Calculated properties

GGA-PBEsol predicts that rhombohedral CsZn2BO3Cl2 (space group R32, no. 155) has a formation energy from the elements of -1.88 eV atom⁻¹.